Calculated properties

Hf4PbC2Se [P-6m2] by PET-OMat-S (machine-learned potential) => volume 17.1 Å³ per atom
Mn2Co2Ni5 [C2/m] by DFT-PBEsol => volume 10.7 Å³ per atom
SnGeS2Se2 [Cm], +1% (100) biaxial strain by PET-MAD-S 1.6+D3(BJ) (machine-learned potential) => volume 23.0 Å³ per atom
Mo3Co2Cu3 [P-62m] by DFT-PBEsol => volume 13.0 Å³ per atom